DFT results

r2SCAN on r2SCAN+rVV10 geometries run on clean MgO(100) slab, surface Mg atom (bonded to 4 O, and to 2 F of the adsorbate; level with the adsorbate-free surface's top heavy atom) beside the adsorbed product of the step WF6 → WF5* + F*, θ = 0.71 nm⁻² (remark: the product may have lower forms) finished: atoms-in-molecules (AIM) charge on Mg in the ground state = 1.68 e, final-state partial charge on Mg from Bader analysis, including the charge of the core hole = 2.31 e
DFT (r2SCAN) run on single interstitial Mg atom in a-Hf41Si11N48, relaxed from the largest voids, site-averaged (remark: a learned potential made the glass) finished: Mg Bader charge in the transition state for the lowest-barrier migration hop = 1.62 e, atomic volume of Mg from Bader analysis, saddle point of the easiest hop = 5.8 Å3, on-site magnetic moment of magnesium at the saddle point of the lowest-activation-energy hop = 0 μB, NN distance of Mg (saddle point, lowest-barrier hop) = 1.99 Å
r2SCAN on r2SCAN+rVV10 geometries run on Ge(100)(2×1) with 0.5 ML OH and 0.5 ML H paired on each dimer, with OH confined to one side of the row, Mg atom (in C5H5Mg; bonded to 5 C, and to 2 O of the surface) of the adsorbed product of the step O-H* + MgCp2 → O-Mg(C5H5)* + CpH, θ = 0.78 nm⁻² (remark: the product may have lower forms) finished: atoms-in-molecules (AIM) charge on Mg in the ground state = 1.67 e, final-state partial charge on Mg from Bader analysis, including the charge of the core hole = 2.20 e, Bader electron gain ΔN of the adsorbate in response to core ionization (overestimates the transferred charge) = 0.22
DFT (r2SCAN) run on trigonal Ta2N in #162, magnesium interstitial (Mg_i) finished: Mg Bader charge = 1.37 e, atomic magnetic moment of magnesium = 0 μB, defect relaxation volume = 16.2 Å3, minimum Mg-N distance = 2.22 Å, minimum Mg-Ta distance = 2.38 Å